First-principles data

| crystal | case | theory | diameter of the largest hole left once the weakest-bound molecule is removed [Å] | fraction of the surface shadowed by the molecules' van der Waals spheres | diameter of the largest pinhole in the layer [Å] | average height of each molecule's highest atom above the surface [Å] |
|---|---|---|---|---|---|---|
| bare Ru(0001) | full inhibitor layer of 1-hexyne (bound by BuCCH → C6H9* + ½ H2), 1.57 nm² cell, 6.3 molecules per nm² | r2SCAN+rVV10 | 1.7 | 1 | 0.1 | 7.8 |
| bare W(110) | full inhibitor layer of diethyl sulfide (bound by Et2S → C2H5S* + C2H5*), 1.48 nm² cell, 2.7 molecules per nm² | r2SCAN+rVV10 | 3.6 | 0.91 | 0.9 | 5.3 |
| Mo (110), bare | full inhibitor layer of butanal (bound by butanal → C4H7O* + ½ H2), 1.54 nm² cell, 5.9 molecules per nm² | r2SCAN+rVV10 | 0.4 | 1 | 0.3 | 5.9 |